r2SCAN predicts that spinel V$_{2}$MgO$_{4}$ ((001) biaxial strain, ε = +2%) (remark: not the ground state) has a calculated bandgap of 0.00 eV.